First-principles data

r²SCAN+rVV10 predicts that triclinic C₁₇H₁₉ClO [P1̄, triclinic] has a conduction-band effective mass at 4° from [110] of 3.1 m₀ and a conduction-band effective mass at 19° from [11̄0] of 6.7 m₀. r²SCAN+U gives monoclinic MnGa₄O₈ [C2/m, monoclinic] an effective mass of holes at 12° to the ab-plane normal of 2.9 m₀, an effective hole mass parallel to b of 6.7 m₀ and a m_h* (12° from a) of 22 m₀. r2SCAN predicts that SrMnIrSi2 [I-4m2] has a local magnetic moment on Sr of -0.03 μ_B, a local magnetic moment on Mn of 3.03 μ_B, a local magnetic moment on Ir of -0.09 μ_B and a local magnetic moment on Si of -0.09 μ_B. r2SCAN predicts that cubic ScNiAuIn [F4̄3m, cubic] has an electronic density of states N(E_F) with SO coupling of 0.55 per eV per atom. r2SCAN predicts that MgRh3Ir2 [C2/m] has an interband ε_2 at 3 eV of 16 and an interband ε_2 at 5 eV of 5.9. r2SCAN gives hexagonal RbSc₂InS₄ [P6̄m2, hexagonal] a distance between the nearest scandium and sulfur atoms of 2.61 Å, a distance between the nearest indium and sulfur atoms of 3.16 Å and a distance between the nearest rubidium and sulfur atoms of 3.26 Å. r2SCAN gives monoclinic Mg₂HfTiN₄ [P2/m, monoclinic] a cohesion energy calculated with SO coupling of 5.75 eV atom⁻¹. r2SCAN gives Y2RuZn [Fm-3m] an orbital-resolved DOS at E_F for Y 4d (eV⁻¹ per Y atom) of 0.59, an orbital-resolved DOS at E_F for Ru 4d (eV⁻¹ per Ru atom) of 0.60 and an orbital-resolved DOS at E_F for Zn 3d (eV⁻¹ per Zn atom) of 0.013. r²SCAN+rVV10 gives trigonal TmAgTe₂ [P3̄m1, trigonal] a K_0 of 57 GPa. r2SCAN predicts that monoclinic RhAu₃Zn₆ [P2₁/m, monoclinic] has a mean Bader charge on rhodium atoms of -0.69 e, a mean Bader charge on gold atoms of -0.64 e and a mean Bader charge on zinc atoms of 0.44 e. r2SCAN predicts that rhombohedral Ti₃N₂ [R3̄c, rhombohedral] has a wavelength at the reflectance minimum of 460 nm and a reflectance at the dip minimum of 43 %. r2SCAN gives tetragonal La₂Pd₄CuAl₃ [P4̄m2, tetragonal] an orbital-resolved DOS at E_F for La 5d (eV⁻¹ per La atom) of 0.89, an orbital-resolved DOS at E_F for La 4f (eV⁻¹ per La atom) of 0.095, an orbital-resolved DOS at E_F for Pd 4d (eV⁻¹ per Pd atom) of 0.22, an orbital-resolved DOS at E_F for Cu 3d (eV⁻¹ per Cu atom) of 0.11 and an orbital-resolved DOS at E_F for Al 3p (eV⁻¹ per Al atom) of 0.71.